According to vdW-DF-cx, the (100) surface of Y2Ge5 (Pmmn) (9.7 Å film) has an E_vac − EF of 3.79 eV.
At the PBEsol level, a (110) film of Ce4N2Se3 (about 8 Å thick, with S for the outermost Se) shows an E_vac − EF of 2.89 eV.
At the PBEsol level, ZnPdYb(0 0 1) (Pnma, no. 62) (11.7 Å film) shows an E_vac − EF of 2.92 eV.
According to r2SCAN, a 2D sheet of WNb3Se8 has an E_vac − EF of 5.59 eV.
According to HSE03, the (110) surface of Ca2PtAu (P4/mmm) (9.9 Å film) has an E_vac − EF of 2.86 eV.
At the LDA level, NiTaHfSi2(0 1 0) (C2/m, no. 12) (3.8 Å film) shows an E_vac − EF of 4.40 eV.
At the HSE06 level, PdZr2H2(1 0 0) (I4/mmm, no. 139) (9.5 Å film) shows an E_vac − EF of 3.68 eV.
According to HSE06, AgSr2(1 0 1) (I4/mcm, no. 140) (7.9 Å film) has an E_vac − EF of 2.54 eV.
According to r2SCAN-L, the (110) surface of PtNi2CuAl2 (P4mm) (8.2 Å film) has an E_vac − EF of 4.86 eV.
At the r2SCAN level, PtMoVTi(1 1 0) (F-43m, no. 216) (4.3 Å film) shows an E_vac − EF of 4.42 eV.
According to MS1, InCuNi2(1 0 0) (I4/mmm, no. 139) (7.7 Å film) has an E_vac − EF of 4.45 eV.
At the v2-sregTM level, the (10-10) surface plane of Hf2N (dihafnium nitride) (P-3m1, no. 164) (13.9 Å film) shows an E_vac − EF of 3.68 eV.